r²SCAN with HSE06 band edges run on largely disordered IrLa gate on amorphous Al2O3, with 2 O/nm² at the interface (remark: a learned potential made the glass; doubtful) finished: hole barrier = 4.896 eV
r²SCAN+rVV10 with HSE06 band edges run on NbSi2(0001) on top of cubic CdSe(110) (remark: this method failed a lab check: a barrier's change between two metals on one substrate) finished: electron barrier = 0.06 eV, hole barrier = 1.33 eV
HSE06 with r²SCAN's spin-orbit shift run on ZrNI on ZrNCl finished: calculated lower sheet's gap = 2.881 eV, calculated upper sheet's gap = 1.168 eV
r²SCAN run on ScCu deposited on AlGaN2(0001) finished: interface energy = -1.03 J/m²
r²SCAN+rVV10 with HSE06 band edges run on As(01-12)–Sb2Te3 monolayer interface (remark: this method failed a lab check: a barrier's change between two contacts, against spectra) finished: electron barrier = -0.032 eV, hole barrier = 0.766 eV
r²SCAN+rVV10 run on Cmcm Hf3AlN(001) on Imma Ca3GeO(110) (remark: this method failed a lab check: work of separation) finished: work of separation = 2.24 J/m²
r²SCAN+rVV10 with HSE06 band edges run on ferroelectric orthorhombic HfO2(110) grown on SnSe(111) (Cmcm) finished: valence offset (film less substrate) = -3.62 eV, conduction offset (film less substrate) = 1.93 eV
r²SCAN+rVV10 run on Pt(100) grown on Ca4As2O(001) finished: shortest distance across = 2.52 Å, interface dipole = 3.21 eV
r²SCAN+rVV10 with dielectric-dependent hybrid r²SCAN band edges run on AlP(110) grown on SiGe(110) (remark: not checked against measurements) finished: valence offset (film less substrate) = -1.73 eV, conduction offset (film less substrate) = -0.20 eV
r²SCAN with HSE06's opening run on amorphous SiO2/largely crystalline HfO2 with an oxide layer of 50% Ra and 50% Zr (remark: a learned potential made the glass) finished: calculated slab gap = 4.829 eV
r²SCAN with HSE06 band edges run on NbZn3 deposited on 4H-SiC(000-1) (remark: this method failed its lab check) finished: electron barrier = 1.89 eV, hole barrier = 1.25 eV
r²SCAN+rVV10 with HSE06 band edges run on Ni(001) on Si2N2O(010) (sinoite structure) finished: electron barrier = 4.12 eV
r²SCAN+rVV10 run on SrSn2As2(0001) grown on Ba4Ta2O9(0001) finished: shortest distance across = 3.50 Å, interface dipole = 0.51 eV
r²SCAN run on V2C deposited on 3C-SiC(100) finished: interface energy = 2.58 J/m²
r²SCAN run on interfacial boron impurity on silicon lattice sites, CoSi(001) on Si(001), 0.67×10¹⁴ per cm² (remark: the contact is strongly strained; the reference site may not be converged; an idealized interface; this method failed its lab check) finished: segregation energy (from the interior of Si) = -0.71 eV, segregation energy (from the interior of CoSi) = -1.18 eV
r²SCAN+rVV10 with HSE06 band edges run on AlSb(110) grown on ZnSiAs2(110) finished: valence offset (film less substrate) = -0.09 eV, conduction offset (film less substrate) = -0.23 eV
r²SCAN+rVV10 run on Ir(111) coating on brookite-type TiO2(001) (remark: this method failed a lab check: a work of adhesion's change between two substrates) finished: work of separation = 1.42 J/m², work of adhesion (at most twice the metal's surface energy) = 1.42 J/m², contact angle = 121 degrees
r²SCAN+rVV10 run on Y3Ge5(010) grown on Ta2O5(100) (remark: this method failed a lab check: work of separation) finished: work of separation = 1.29 J/m²
r²SCAN+rVV10 run on Fm-3m TaN(100) on P21/c As2S3(010) (remark: this method failed a lab check: work of separation) finished: work of separation = 1.38 J/m²
r²SCAN+rVV10 run on TaC(100) grown on SrP(10-10) (remark: this method failed a lab check: work of separation) finished: work of separation = 1.41 J/m²
a dielectric-dependent hybrid+SOC run on interface of β-Al1.25In0.25Ga0.5O3 with β-Ga2O3, strained to β-Al1.25In0.25Ga0.5O3 (010) finished: electron barrier from the first layer into the second = -0.747 eV, calculated first layer's gap = 6.031 eV, calculated second layer's gap = 5.152 eV
r²SCAN run on HfN on InP(110) finished: interface energy = 1.41 J/m²
r²SCAN+rVV10 run on Os(10-10) grown on Ba3TiS5(001) (remark: this method failed a lab check: work of separation) finished: work of separation = 1.54 J/m²
HSE06+SOC run on In0.0625Al0.6875Ga0.25N/Al0.0625Ga0.9375N on GaN(0001) (remark: this method failed a lab check: barrier for holes) finished: hole barrier from the first layer into the second = -0.336 eV